DFT-HSE06 predicts that SnPb3S3Se (space group No. 47) (remark: doubtful: it includes the strain energy of another functional's geometry) has an energy of mixing from Pb4S3Se and Sn4S3Se in the Pmmm structure of -0.002 meV/atom.